Computed values

1. BiAg₂KF₈ [No. 2]: r2SCAN shifted to the HSE06 gap refractive index n at 35° from [100] (λ = 589 nm) 1.65, refractive index at 589 nm in a direction 50° from the b axis 1.91, index of refraction at 589 nm for light polarized 40° from the c-axis 1.93